First-principles data

Compound; Symmetry; System; Method; Remark; Result
Fr2PdBr6(111); Fm-3m; 18.6 Å thick film; r²SCAN+D3(BJ)+SOC; doubtful: it includes the strain energy of another functional's geometry; surface energy per unit area 0.15 J/m²
VMn2Zn(110); P4/mmm; 4.1 Å thick film; EV93; doubtful; WF 4.09 eV
IrCo3Te8; C2/m; -; r²SCAN+rVV10; -; mean atomic volume 23.0 Å^3/atom
Tl2HfCl4IBr; Cm; -; r2SCAN; -; bulk modulus B0 14 GPa
Ta3Cu2; I4/mmm; neutral Cu vacancy, 25-atom cell, Cu-rich; PET-OMat-S (machine-learned potential); -; defect formation enthalpy ΔHf 1.48 eV
Sr2LuBiO6; R-3; Sn_Bi, substitution level 1/4; DD-RSH-CAM; doubtful: the moment doesn't fit the electron count, so bands are partly filled on this k-mesh; "calculated widest gap in the density of states around EF 3.438 eV; calculated occupied-unoccupied gap 0.000 eV; cell spin magnetic moment 0.500 μ_B; maximum local spin moment 0.110 μ_B"
Ti3Nb; Amm2; -; OFR2; doubtful: it includes the strain energy of another functional's geometry; formation enthalpy 0.06 eV atom⁻¹
Au4Ag3In2; -; (001) thin film, with a thickness of about 8 Å, orientation given in the ordered crystal's own axes; r2SCAN; -; WF 4.32 eV
Cd2SeS; Pmc21; -; mBJ; -; hole effective mass (harmonic mean over directions) 0.572 m_0
WMo2Al; Fm-3m; -; r2SCAN; -; density of states within about 0.4 eV of the Fermi energy 0.810 states/eV per atom
YPd3Se4; Pm-3n; V_Pd⁰, pure-element reservoirs, 32-atom supercell; PBEsol; -; defect formation enthalpy ΔHf 0.40 eV
MnZnFe4O8; F-43m; -; r2SCAN; -; "spin polarisation near the Fermi level 40.00 %; maximum local spin moment 4.212 μ_B"
Ag2CuSnSe4(100); I-4; 14.7 Å thick film; r2SCAN; -; surface energy per unit area 0.51 J/m²
V2Ru3; I4/mmm; Ti_V, substitution level 1/10; HSE06; -; substitutional energy -0.79 eV
Mg2Y3Sc(101); P4/mmm; 10.4 Å thick film; r²SCAN+SOC; -; WF 3.29 eV
CaPdIn2; Cmcm; -; r2SCAN; -; mean atomic volume 22.7 Å^3/atom
Sb2S2Te; R3m; two-dimensional crystal, 1L; r2SCAN; doubtful: it includes the strain energy of another functional's geometry; formation enthalpy -0.18 eV atom⁻¹
HfSn2SiO8; Immm; neutral O vacancy (next to 1 Si and 2 Sn), 24-atom cell; HSE06; -; "mean radial displacement of the defect's first coordination shell (positive outward) -0.002 Å; displacement d_max of the most displaced host atom 0.251 Å"
D03 Fe3Ge; -; Cd_Fe (next to 8 Fe), substitution level 1/24; PBEsol; -; "a-axis lattice constant 5.670 Å; mean dopant–neighbour distance over the 8 closest atoms 2.524 Å; per-atom volume change ΔV/V0 2.017 %"
In4S3Se3(100); C2; 9.8 Å thick film; HSEsol; -; IP 6.38 eV
In2GaSb3; Cm; V_Ga⁰, pure-element reservoirs, 30-atom supercell; PET-OMat-S (machine-learned potential); -; defect formation enthalpy ΔHf 1.91 eV
Ba2Sr4Bi3O2(101); I4/mmm; 9.9 Å thick film; PBEsol; -; WF 2.84 eV
V2MoMn; Fm-3m; Zn_Mn, substitution level 1/8; PBEsol; -; density of states within about 0.4 eV of the Fermi energy 0.703 states/eV per atom
SrPb2Te3(11-20); P-3m1; 11.5 Å thick film; SevenNet-l3i5 (machine-learned potential); -; surface energy per unit area 0.39 J/m²